Calculated properties

r2SCAN+rVV10 gives an antipolar Pbca HfO₂ (201) slab in vacuum (5 cation layers) (indexed on a 10.0 × 5.2 × 5.0 Å cell, bare) (remark: not checked against measurements) an energy of the parent bulk crystal relative to the bulk monoclinic (P21/c) phase of 24.0 meV per cation.
r2SCAN on r2SCAN+rVV10 geometries gives a freestanding (001)-oriented tetragonal ZrO₂ (P42/nmc) thin film with a thickness of 6 cation layers (indexed on a 3.6 × 3.6 × 5.2 Å cell, with 1 × (O replaced by 2 F) on each face per 26 Å² cell) (remark: not checked against measurements) an energy of the parent bulk crystal relative to the bulk monoclinic (P21/c) phase of 79.8 meV per cation.
one-shot HSE06 on r2SCAN+rVV10 orbitals and geometries predicts that a polar o-phase (Pca21) Hf₀.₅Zr₀.₅O₂ (101) film with 8 layers of metal ions and vacuum on both sides (polar axis c, Hf and Zr in alternate planes, with 3 H2O taken up on each face per 37 Å² cell) (remark: not checked against measurements) has an energy of the parent bulk crystal relative to the bulk monoclinic (P21/c) phase of 66.1 meV per cation.